Computed values

| crystal | space group | method | remark | result |
|---|---|---|---|---|
| La₃Sb₂S | Fddd | r2SCAN+rVV10 | - | band centre from the Fermi level (filled shells, Sb 5p) -2.31 eV; electrons per atom (filled shells, S 3p) 4.6; band centre from the Fermi level (filled shells, S 3p) -4.37 eV |
| CaZn₂Al | Cmcm | r²SCAN | - | colour CIELAB (L*) 82; colour CIELAB (a*) 6; colour CIELAB (b*) -3; colour CIELAB (C*) 6 |
| ZrCu₈In₃ | P3m1 | r²SCAN | - | interband ε2 (0.5 eV) 76; interband ε2 (0.75 eV) 77; interband ε2 (1 eV) 92; interband ε2 (1.25 eV) 64; interband ε2 (1.5 eV) 40; interband ε2 (2 eV) 21 |
| MgTaIr₂ | I4/mmm | r²SCAN | metallic, and in good metals electrons carry most of the heat | electronic thermal conductivity by Wiedemann Franz at 300 K 51 W/(m K); bulk over shear modulus 1.96; longitudinal sound speed 5.04 km/s; transverse sound speed 2.78 km/s; mean sound speed 3.10 km/s; Debye temperature 371 K; minimum lattice thermal conductivity 0.95 W/(m K) |
| Ba2UO5 | C2/c | r²SCAN | - | mean electron mass 36.00 electron masses |
| Ti4Fe7Ge6 | Im-3m | r²SCAN | - | reflectance (450 nm) 49 %; reflectance (550 nm) 50 %; reflectance (633 nm) 52 %; reflectance (650 nm) 52 % |
| TiPdP | P6̄2m | r²SCAN | - | volume 14.4 Å³ per atom |
| Sc₂Pd₉Ag | P4/mmm | r²SCAN | - | bulk modulus 158 GPa |
| C₁₈H₁₇ClFNOS | P2₁ | HSE06 | - | computed band gap 3.87 eV |
| LaRuGa4 | Cmcm | r²SCAN | - | interband ε2 (3 eV) 12; interband ε2 (5 eV) 8.0 |
| alpha-Cs3Sb2Cl9 | P-3m1 | r2SCAN+rVV10 | - | bulk over shear modulus 1.84; longitudinal sound speed 2.75 km/s; transverse sound speed 1.55 km/s; mean sound speed 1.72 km/s; Debye temperature 161 K; minimum lattice thermal conductivity 0.32 W/(m K) |
| IrGaAl₄ | I4₁/amd | r²SCAN | - | electrons per atom (filled shells, Al 3p) 1.9; band centre from the Fermi level (filled shells, Al 3p) -3.84 eV |